At the r2SCAN level, neutral In on the Pd site (site 1 of 6) in AuIn$_4$Pd$_{15}$ (P4/mmm) (periodic cell with 40 atoms) (remark: doubtful) shows a density of states N(E) averaged over approximately E$_F$ ± 0.4 eV of 0.657 states/eV per atom.

At the LDA level, the (110) surface of Co3Zn (P4/mmm) (3.6 Å film) shows a net magnetic moment μ of 1.21 μB per atom.

According to r2SCAN, CoInNiSb (Pmma) has a theoretical bandgap of 0.00 eV.

According to PBEsol, neutral Ga on the Pd site in GaPd$_2$Sc$_2$ (Immm) (30-atom supercell, elemental reference states) has a formation energy of 0.74 eV.

According to r2SCAN, the (110) surface of MgNbZn2 (P4/mmm) (8.3 Å film) (remark: doubtful) has a density of states N(E) averaged over approximately E$_F$ ± 0.2 eV of 0.504 states/eV per atom.

According to HSEsol, the (100) surface of LuCoH3 (Cmcm) (7.1 Å film) (remark: doubtful: this k-mesh is coarse for a metal) has an ionisation energy of 3.54 eV.

At the PBEsol level, a neutral missing Si atom (9-fold site) in NiPt$_2$Si$_4$ (R$\bar{3}$m) (periodic cell with 28 atoms) shows a density of states N(E) averaged over approximately E$_F$ ± 0.4 eV of 0.358 states/eV per atom.

At the PET-OMat-S (machine-learned potential) level, a neutral missing Se atom (next to 1 Sn and 2 Ti) in a sheet of Se$_8$SnTi$_2$Zr (24-atom supercell, elemental reference states) shows a formation energy of 0.52 eV.

According to r²SCAN+SOC, CeRuSn(001) (C2/m) (t$_{film}$ = 19.2 Å) has a theoretical bandgap of 0.00 eV.

At the PBEsol level, neutral Al on the Zn site (12-fold site) in AlAu$_2$Zn$_2$ (P2/c) (30-atom supercell, elemental reference states) shows a formation energy of -0.44 eV.

According to MS-PBEl, the (001) surface of Fe6AlSi5 (Immm) (5.8 Å film) has a net magnetic moment μ of 0.46 μB per atom.

At the r²SCAN+rVV10 level, a neutral Ni-on-As antisite in NiBiAsO5 (P-1) (32-atom cell, from the pure elements) shows a formation energy of 4.33 eV.

According to PET-OMat-S (machine-learned potential), MoTa$_5$(110) (P4/mmm) (t$_{film}$ = 4.6 Å) has a surface energy of 2.34 J/m2.

At the r2SCAN level, the (100) surface of La4Sn2O (I4/mmm) (7.2 Å film) shows a surface energy of 0.92 J/m2.

According to r2SCAN, the (010) surface of HfPtSi (P21/m) (5.8 Å film) has a theoretical bandgap of 0.00 eV.

At the HSE06+D3 level, Bi$_2$In$_3$SbTe$_9$ (Cm) shows an average volume per atom of 32.6 A^3/atom.

According to LDA, Y6Si2SbTe3 (P-1) has a density of states N(E) averaged over approximately E$_F$ ± 0.4 eV of 0.258 states/eV per atom.

At the r2SCAN level, the (11-20) surface of ScMoC2 (P63/mmc) (4.7 Å film) shows a density of states N(E) averaged over approximately E$_F$ ± 0.2 eV of 0.506 states/eV per atom.

At the r2SCAN level, Pd substituting for Cu in ZrCuGe2 (P4/nmm) (1 in 8) shows a substitutional energy of -0.31 eV.

At the r2SCAN level, HfMg$_2$Sb$_4$Zr (P2/m) shows an average volume per atom of 25.6 A^3/atom.

According to r2SCAN, a substitutional B impurity at the C site in CGe$_2$La$_2$Ru$_2$ (C2/m) (1 out of 4) has a cell length a of 11.43 angstrom, a b-axis lattice constant of 4.242 angstrom, a c of 7.285 angstrom, an average nearest-neighbor distance at the 2-coordinate dopant site of 1.957 angstrom and a ΔV/V (per-atom volumes) of 0.489 %.

According to PET-OMAD-S (machine-learned potential), CaZn$_5$Zr$_4$ (P4/mmm) has a K$_0$ of 88 GPa.

At the PBEsol level, CoNi(0001) (R$\bar{3}$m) (t$_{film}$ = 8.0 Å) shows a density of states N(E) averaged over approximately E$_F$ ± 0.2 eV of 1.340 states/eV per atom, a degree of spin polarisation around E$_F$ of -75.64 % and a max. atomic spin moment m$_s$ of 1.669 μB.

At the SevenNet-l3i5 (machine-learned potential) level, AsCaHMn (P4/nmm) shows a K$_0$ of 36 GPa.